Calculated properties

At the PBEsol level, grain boundary diffusion of Ga along the Σ5 (310)[001] symmetric tilt grain boundary in fcc Rh (remark: the same calculation in r2SCAN missed its lab check) shows a segregation energy from its most stable site in bulk Rh (negative if bound) of -0.35 eV.
At the optB88-vdW on rev-vdW-DF2 geometries level, an ordered monolayer of the carboxylic acid C7HF5O2 (R-COOH → RCOO* + ½ H2, R = pentafluorophenyl) on bare Ta(110) (4.35 molecules per nm², 2 per cell) (remark: not checked against measurements; a carboxylate has bent over, and binds through its carbon too) shows a reaction energy per molecule (from the uncoated surface and the gas, negative if favourable) of -3.94 eV.
According to PBEsol, diffusion of the pair of substitutional Sb and a vacancy on Si sites in bulk tetragonal WSi2 (remark: the same calculation in r2SCAN missed its lab check) has a migration barrier of 1.06 eV.
According to HSE06 on r2SCAN geometries, an extra Mo atom in amorphous CaMgSi2O6 (charge +3, mean over cells) (remark: not checked against measurements; a learned potential made the glass; a lower path may be missing) has a barrier to migrate 10 Å from its lowest site of 4.34 eV.
According to r2SCAN+rVV10, one Se atom on free-standing monolayer h-BN with a single B vacancy whose 3 rim atoms are replaced by O (where it lands) (remark: within the noise) has a harmonic wavenumber of the guest with the sheet held still (2nd highest mode) of 78 cm-1 and a harmonic wavenumber of the guest with the sheet held still (3rd highest mode) of 73 cm-1.
At the HSE06 level, a Si vacancy near the interface of nitrided SiO2 on Si(110) (2.7 Å past interface 1 into silicon, position bonded to 4 Si, electron chemical potential at the Si VBM, atomic chemical potential from Si) (remark: one site in one model; a nearby site is lower; a lower state of another sort isn't counted; includes a wider rearrangement of the stack; its rebonding leaves an atom further out short of a bond; not converged with the cell's size; not checked against measurements) shows a formation energy (charge +2) of 2.79 eV and a formation energy (charge +1) of 2.70 eV.
According to RPBE//r2SCAN+rVV10, the reaction Si-O-H* + SiH3(NiPr2) → Si-O-SiH3* + HNiPr2 (next cycle's ligand exchange; following O-H* + SiCl4 → O-SiCl3* + HCl and then O-SiCl3* + H2O → O-SiCl2(OH)* + HCl and then O-SiCl2(OH)* + H2O → O-SiCl(OH)2* + HCl and then O-SiCl(OH)2* + H2O → O-Si(OH)3* + HCl; the grafted Si is bonded to one O of the surface) on hydroxylated α-cristobalite SiO2(101) (single silanols, 4.9 OH/nm²) (A_cell = 1.63 nm²) (remark: r2SCAN+rVV10 missed its lab check on barriers; a higher saddle may lie on the way; a lower path may exist; the by-product is still bonded; the saddle covers only part of the step) has a reverse barrier (from the adsorbed products) of 0.26 eV.
According to r2SCAN ΔSCF on r2SCAN+rVV10 geometries, an N atom (bonded to 2 C and Zr, and to Al of the surface; one of 2 alike) of intact adsorbed ZrCp(NMe2)3 on adsorbate-free Al(111) (surface coverage 0.91 nm⁻²) (remark: not checked against measurements; partly dissociated, with a bond stretched by over 18%) has a core-level N 1s binding-energy shift (relative to N bonded to 2 C and Zr in gaseous ZrCp(NMe2)3, a mean over 3 such atoms, after adding the adsorbate-free surface's work function) of -0.12 eV, an initial-state part of the N 1s shift (relative to N bonded to 2 C and Zr in gaseous ZrCp(NMe2)3, a mean over 3 such atoms, after adding the adsorbate-free surface's work function) of 1.79 eV and a final-state (screening) part of the N 1s shift (relative to N bonded to 2 C and Zr in gaseous ZrCp(NMe2)3, a mean over 3 such atoms, after adding the adsorbate-free surface's work function) of -1.91 eV.
According to r2SCAN, an O atom (bonded to 1 In, 1 Ga and 1 Zn; 2.38 Å from the defect) at an O vacancy with one H 2.5 Å away (charge -1; as H on metal; the missing O was bonded to 2 In, 1 Ga and 1 Zn; the metals nearest to the vacant site are In at 1.6 Å, Ga at 1.7 Å, Zn at 2.3 Å, In at 2.6 Å and In at 3.5 Å) in amorphous indium gallium zinc oxide with an atomic ratio of In:Ga:Zn = 2:3:1 (remark: such values missed their lab check; a learned potential made the glass; metals trap two of the electrons, and in HSE06 such forms are almost never as stable as charge +1) has a quadrupole coupling C_Q of ¹⁷O of 5.01 MHz and a field-gradient asymmetry η of 0.71.
At the ωB97M-V/C-PCM//B3LYP-D4 level, Mo-O bond breaking by F⁻(aq) in MoO3 modeled as a MoO2(OH)-OMoO2OH cluster (with 2 extra explicit water molecules and 1 M etchant, route where the new group first attaches to the metal) (remark: this method missed its lab check; includes the metal's uptake of water; the metal may hold too few waters; forms with a further bridge, which can be much lower, were left out) shows a Gibbs energy of the reactant complex relative to the separated reactants (25 °C) of -45.1 kJ/mol, a Gibbs energy of the first transition state relative to the separated reactants (Mo-F forms and H transfer, 25 °C) of -47.4 kJ/mol, a Gibbs energy of the intermediate relative to the separated reactants (with the bond whole and a new group other than water on the metal, 25 °C) of -96.8 kJ/mol, a Gibbs energy of the second transition state relative to the separated reactants (Mo-O breaks and H transfer, 25 °C) of -46.1 kJ/mol and a Gibbs energy of the product complex relative to the separated reactants (25 °C) of -69.6 kJ/mol.
According to r2SCAN+rVV10, the etch step (*Si)(*SiH)Si(OH)2 + H2O2(g) → (*Si)Si(OH)3 + *SiH(OH) (H2O2 breaking the Si-Si chain bond; once the site has reacted with 1 H2O) on Si(110) with a monolayer of H (one on each outermost Si atom) (A_cell = 1.25 nm²) (remark: not checked against measurements) has a reaction energy (from the separated reactants to the product) of -4.67 eV and a reaction energy (from the separated reactants to the product, at the best site found) of -4.85 eV.
According to r2SCAN, an O atom (bonded to 4 In; 3.09 Å from the defect) (the lower in shift of 2 such) at an O vacancy holding two H (charge +2; as one H on metal and a hydroxyl; the missing O was bonded to 2 In and 1 Ga; nearest metals Ga at 1.8 Å, In at 2.0 Å, In at 2.3 Å, In at 3.2 Å and In at 3.5 Å) in amorphous indium gallium zinc oxide with an atomic ratio of In:Ga:Zn = 10:1:1 (remark: not checked against measurements; a learned potential made the glass; without the cell's charged background, about 0.2 eV higher per unit of positive charge; with the core hole its sign may differ) has an initial-state O 1s binding-energy shift (relative to its element's mean in the defect-free film) of 0.53 eV and an initial-state O 1s binding-energy shift (relative to the same atom without the defect) of 0.01 eV.
At the binary-encounter-Bethe (BEB) theory on G0W0 levels//ωB97X-D3(BJ) level, gaseous Ge(OMe)3 (name: trimethoxogermanium) (remark: not checked against measurements) shows an electron energy at the peak of the ionization cross section of 80 eV.
According to ωB97M-V/C-PCM//B3LYP-D4, the Ge(OH)2F-GeH3 + F⁻ reaction in water (Ge-Ge cleavage, Ge cluster model) (1 M etchant, 3 more waters treated explicitly, associative channel) (remark: this method missed its lab check) has a Gibbs energy of the third intermediate relative to the separated reactants (with the bond broken and a new group on the center, 25 °C) of 87.2 kJ/mol, a Gibbs energy of the fourth transition state relative to the separated reactants (2 H transfers, 25 °C) of 103.4 kJ/mol and a Gibbs energy of the product complex relative to the separated reactants (25 °C) of -24.4 kJ/mol.
At the HISS level, N on O's site next to a vacancy of O in monoclinic HfO2 (P21/c) (on the O site with 4 Hf neighbours at a mean 2.20 Å and the O site with 3 Hf neighbours at a mean 2.08 Å, net spin 1 μB at charge +2 and 0 μB at charge +1, in a metastable form at charge +2) (remark: one charge is never the lowest (negative U); this method missed its lab check) shows a transition level above valence band (+2/+1) of 1.39 eV and a transition level below conduction band (+2/+1) of 5.18 eV.
According to PBEsol, BAs (F-43m) (fully relaxed (001)[100] shear deformation) has a true shear stress (at 21% shear strain) of 26.5 GPa, a true shear stress (at 24.5% shear strain) of 29.2 GPa, a true shear stress (at 28% shear strain) of 31.7 GPa, a true shear stress (at 31.5% shear strain) of 33.4 GPa, a true shear stress (at 35% shear strain) of 33.6 GPa and a true shear stress (at 38.5% shear strain) of 32.9 GPa.